Simulation summary

- rhombohedral BiO3Zn (R3): AMSET without the carriers' screening of phonons (r²SCAN's bands fitted to HSE06's, with spin-orbit coupling) ratio of POP to total scattering rate for electrons in the pristine crystal at T = 900 K 97 %, AMSET peak σS² along the most favourable axis divided by σS² along the least favourable axis at equal n-type doping and 900 K 1.8, peak n-type thermoelectric power factor S²σ at 900 K along the most favorable axis, from AMSET 5.0 μW/(cm K²), σ (AMSET, ne = 10¹⁹ cm⁻³, T = 900 K) 5 S/cm, AMSET-calculated mobility at 900 K for an electron concentration of 10¹⁹ cm⁻³ 3 cm²/Vs